Simulation summary

## zinc titanium nitride (ZnTiN2) (Pna21, orthorhombic)
r2SCAN meta-GGA results
calculated VBM–CBM gap: 2.69 eV